DFT results

PBEsol gives the (110) WRuGe2 surface [#225] (film thickness 6.5 Å) a theoretical band-gap energy of 0.0 eV. PBEsol gives the (11-20) Ru5Ni3 surface [#156] (film thickness 4.0 Å) a net spin moment of 0.2 μB per atom. PBEsol predicts that NaLiCuAs [#40] has a formation energy of -0.4 eV/atom. LDA predicts that the (010) Sr4O3F2 surface [#12] (film thickness 3.6 Å) has an ionization energy of 3.2 eV. EAM (force field) gives the (110) Zr2TiAu surface [#123] (film thickness 4.4 Å) a surface formation energy of 1.4 J/m². PBEsol gives Zr2S3 [#148] a density of states within about 0.4 eV of the Fermi energy of 0.419 states/eV per atom. PBEsol gives Ba3Sr2Ca [#6] an average distance d_avg from Ba to the 12 nearest atoms of 4.216 Å and an average distance d_avg from Sr to the 12 nearest atoms of 4.213 Å. EAM (force field) gives the (101) NiAu4Ag surface [#123] (film thickness 11.1 Å) a surface formation energy of 1.2 J/m². r2SCAN gives K2PdF3Br [#38] (remark: doubtful) an electron band mass of 1.26 m_e. EAM (force field) predicts that PtNi6 [R-3m] has a G_VRH of 71.96 GPa, an isotropic Young's modulus in the Voigt–Reuss–Hill (VRH) scheme of 190.3 GPa, an elastic tensor component C11 of 297.8 GPa, an elastic tensor component C12 of 133.5 GPa, an elastic tensor component C13 of 110.3 GPa and an elastic tensor component C33 of 305.8 GPa. HSE06 predicts that YLuW2N6 [C2/c] has an average volume per atom of 15 Å3/atom. HSE06 predicts that Ag7Cu3 [#123] (remark: doubtful: it includes the strain energy of another functional's geometry) has a formation energy of 0.0 eV/atom. r2SCAN predicts that the Pd_Ir defect in Ca2IrNiO6 [#12] (on 1 of 4 sublattice sites) has a theoretical HOMO-LUMO gap of 0.000 eV. r2SCAN gives the (010) Mg5Rh6Sn surface [#65] (film thickness 19.7 Å) a surface formation energy of 1.8 J/m². rSCAN gives the (001) AlP surface [#136] (film thickness 15.6 Å) (remark: doubtful: it includes the strain energy of another functional's geometry) a surface formation energy of 0.9 J/m². r2SCAN gives Pt2CuGa [I4/mmm] an average volume per atom of 14 Å3/atom.